First-principles data

## orthorhombic NiSi (nickel monosilicide) in Pnma, orthorhombic, germanium replacing silicon
r2SCAN results
relaxation volume (192-site supercell): 2.7 Å³
distance from the defect atom to the nearest Ni atom: 2.31 Å
Bader charge of the Ge defect atom: 0.20 e

## low-density amorphous SiO2, reaction Si-O + HF → Si-F + H-O of one molecule with one Si-O bond, single typical site: bond length 1.61 Å, Si under attack with 4 O neighbors, departing O with 2 Si neighbors and a bond angle of 146°
PBE0-D3(BJ) on r2SCAN+rVV10 geometries results
remark: barely checked against measurements; the glass is a bond-switching model; probably about 0.2 eV too low, to judge by coupled cluster on molecules; the attacked bond doesn't fully break
transition-state energy (relative to the free gas and the empty glass): 1.09 eV
activation barrier (from the molecule's lowest state beside the bond): 1.40 eV

## Nb in Im-3m, free-standing 2.97 nm thick (111) film, 31 atomic layers
PBEsol on rescaled r2SCAN geometries results
remark: a slightly lower magnetic state may exist
density of states at the Fermi level: 1.37 states/(eV atom)

## (OH + H)/Si(100)-(2×1) (one pair per dimer, all OH on one side of the row, then OH → F at 2.5 nm⁻²), recoil ejection of F from the surface, PKA: F with 1 F–Si bond to the surface, depth from topmost atom: 0.60 Å, E_PKA = 6.895 eV, direction: outward normal, cell: 1.18 nm², temperature: 0 K, one trajectory
r2SCAN molecular dynamics results
gain in potential energy (at 6.72 fs): 1.55 eV
gain in potential energy (at 14.71 fs): 3.18 eV
gain in potential energy (at 23.71 fs): 4.26 eV
gain in potential energy (at 34.21 fs): 4.98 eV
gain in potential energy (at 47.71 fs): 5.44 eV
gain in potential energy (at 62.71 fs): 5.57 eV

## InGaZnO4 with an amorphous structure, O atom (bonded to 1 In, 1 Ga and 2 Zn at 1.89 to 2.34 Å), melt-quench model no. 2, without defects
LAK on r2SCAN geometries results
remark: such values missed their lab check; a learned potential made the glass
quadrupole coupling C_Q of ¹⁷O: 3.50 MHz

## elementary step Mo(HN(CH3)2)(NH2)* → Mo(NH2)* + HN(CH3)2* over β-Mo2N(001) with mixed Mo/N termination
rev-vdW-DF2 results
Mo-N distance in the transition state (breaking bond): 2.79 Å
magnitude of the transition state's imaginary frequency (rigid slab): 113 cm-1
net Bader charge on the adsorbate in the transition state: -0.11 e
zero-point correction to the forward barrier: -0.06 eV

## the gas-phase reaction Zr(NMe2)3(OSiH3) → Zr(NMe2)2(OSiH3) + NMe2
a collision-limit estimate on ωB97M-V//PBE0-D3(BJ) results
remark: not checked against measurements
log10 of an upper bound on the high-pressure rate constant in s⁻¹ (200 °C): -20.6
log10 of an upper bound on the high-pressure rate constant in s⁻¹ (300 °C): -13.6
log10 of an upper bound on the high-pressure rate constant in s⁻¹ (400 °C): -8.6

## perovskite CaTiO3 with 2 Ga for Ti and 1 O vacancy in 8 formula units, lowest arrangement found, stress-free, space group Pm, pseudocubic axes a ≤ b ≤ c
PBEsol results
remark: the same calculation in PBEsol on the r2SCAN+rVV10 structure missed its lab check
optical permittivity along a: 5.67
optical permittivity along b: 5.62
optical permittivity along c: 5.64

## amorphous Al2SiO5, one H2O molecule, at one cell's bottleneck, in a ring of 3 Al, 4 Si and 7 O atoms, centred 1.45 Å from the nearest atom of the undisturbed glass, closest contact H to O 1.71 Å
rev-vdW-DF2 on r2SCAN+rVV10 geometries results
remark: not checked against measurements; a learned potential made the glass; for the intact gas, which may also react with the glass
barrier to permeation (highest point of the easiest path through the glass, relative to the free gas): 1.19 eV
barrier to diffusion (highest point of the easiest path through the glass, relative to the lowest site): 2.03 eV

## hexagonal VSi2 (vanadium disilicide) in P6_222, hexagonal, freestanding 0.21-nm-thick (0001)-oriented thin film, 1 monolayer, 300 K, transport along [11-20]
r2SCAN results
remark: not checked against measurements; magnetic here, unlike the bulk, perhaps spuriously
ballistic conductance per width (Fermi level shifted by -0.2 eV): 4.04 G₀/nm
ballistic conductance per width (Fermi level shifted by -0.1 eV): 3.81 G₀/nm
ballistic conductance per width (Fermi level shifted by +0.1 eV): 4.02 G₀/nm
ballistic conductance per width (Fermi level shifted by +0.2 eV): 4.14 G₀/nm

## corundum (alumina), molybdenum replacing aluminum, charge-neutral, N↑ − N↓ = 3
r2SCAN results
distance from Mo to O (the 3 nearest O): 2.03 Å
stretching force constant between Mo and O (the 3 nearest O): 12.8 eV/Å²
distance from Mo to O (the 4th to 6th nearest O): 2.09 Å
stretching force constant between Mo and O (the 4th to 6th nearest O): 9.1 eV/Å²

## gas-phase electron–SnCl2(NH2) collision process yielding the SnCl(NH2)⁺ fragment ion, a neutral Cl atom and 2 free electrons
PBE0-D3(BJ)//ωB97X-D3(BJ) results
remark: not checked against measurements
thermochemical threshold energy at 0 K: 10.97 eV

## gas-phase dissociative ionization e⁻ + PhCN → Ph⁺ + CN + 2 e⁻, parent molecule: benzonitrile
PBE0-D3(BJ)//ωB97X-D3(BJ) results
thermochemical threshold energy at 0 K: 14.14 eV

## gaseous Hf(NMe2)2(OMe)⁻, anion of: bis(dimethylamido)(methoxo)hafnium
ωB97M-V//ωB97X-D3(BJ) results
ground-state spin multiplicity: 1

## zinc-blende indium phosphide, interstitial lithium atom, chemical potentials referenced to the elemental phases
r2SCAN+rVV10 with HSE06 band edges results
remark: a lower state may be missing; not checked against measurements
formation energy with Fermi level in mid gap: -0.93 eV
most stable charge with Fermi level in mid gap: 1 e

## reaction AlH(acac)* → Al(acac)* + H* on Cu(111), acac: acetylacetonate
rev-vdW-DF2 results
remark: this method puts whole depositions too far uphill
reaction energy (each species adsorbed separately): -0.03 eV

## dissociative (e,2e) reaction of gas-phase SbBr leading to Br⁺ and atomic Sb
PBE0-D3(BJ)//ωB97X-D3(BJ) results
remark: not checked against measurements
thermochemical threshold energy at 0 K: 14.46 eV

## amorphous phase of In-Ga-Zn-O with 2:1:1 cation stoichiometry, O atom (neighbours Zn at 1.93 Å (which has 4 O), In at 2.09 Å (6 O), In at 2.13 Å (5 O); 2.47 Å from the defect) at interstitial H (charge -1; as H on metal; nearest metals In at 1.8 Å, In at 2.3 Å, Zn at 2.4 Å, Zn at 3.0 Å and Zn at 3.1 Å)
r2SCAN results
remark: such values missed their lab check; a learned potential made the glass; usually not the lowest form at this charge
quadrupole coupling C_Q of ¹⁷O: 4.74 MHz
field-gradient asymmetry η: 0.22

## rock-salt titanium nitride, copper replacing titanium
RPBE results
remark: not checked against measurements
relaxation volume: 0.8 Å³
slope of the formation energy with tensile biaxial strain in the (001) plane: -19 meV/%
slope of the formation energy with tensile strain under uniaxial stress along [100]: -8 meV/%

## bare cobalt(0001), butanal adsorbed, 0.84 nm² supercell, gas pressure 10 Pa
transition-state theory on rev-vdW-DF2//r2SCAN+rVV10 results
remark: this method missed its lab check on desorption
log10 of the equilibrium fractional coverage by the intact molecule, ignoring reactions (250 °C): -4.5

## orthorhombic ScGe (scandium monogermanide) in Cmcm, orthorhombic
RPBE results
remark: not checked against measurements
ballistic conductance per area (across the (001) plane): 0.760 ×10¹⁵ S/m²
ballistic conductance per area (across the (100) plane): 0.229 ×10¹⁵ S/m²
ballistic conductance per area (across the (010) plane): 0.312 ×10¹⁵ S/m²
ballistic conductance per area (across the (110) plane): 0.249 ×10¹⁵ S/m²
ballistic conductance per area (across the (101) plane): 0.566 ×10¹⁵ S/m²
ballistic conductance per area (across the (011) plane): 0.714 ×10¹⁵ S/m²

## AlN(10-10), with one NH2 on each top Al and one H on each top N, band of the symmetric N-H stretch of weakly hydrogen-bonded NH2 bonded to Al (6 modes per cell), 0.9 nm² cell
r2SCAN+rVV10 results
harmonic wavenumber (intensity-weighted mean): 3439 cm-1
harmonic wavenumber with D in place of H: 2493 cm-1

## non-polar orthorhombic (Pbcn) HfO2 with uncompensated vacancies on 3.12% of the O sites, pseudomorphic to the polar phase's (001) plane biaxially strained by 0%, adopting its own minimum-energy orientation, Hf32O62 cell
r2SCAN+rVV10 results
remark: not checked against measurements
energy relative to the polar Pca21 film: 110.0 meV per formula unit

## bare Al(111) slab, recoil ejection of Al from the surface, outermost Al atom (9 Al–Al bonds to the surface) given a recoil energy of 4.55 eV along the outward normal, 0.83 nm² cell, 0 K, single trajectory
r2SCAN molecular dynamics results
force pulling the Al back (at 81.32 fs): 0.98 eV/Å
force pulling the Al back (at 102.86 fs): 0.71 eV/Å